triclinic ordered Ge0.5Sn0.25Si0.25O2 (P1) / DFT-PBEsol / volume: 17.1 Å³/atom